Calculations on the gas-phase dissociation Al(iBu)Cl2⁺ → AlCl2 + iBu⁺ (rearranged) with ωB97M-V//ωB97X-D3(BJ) (remark: not checked against measurements) yield a dissociation energy at 0 K of 0.60 eV.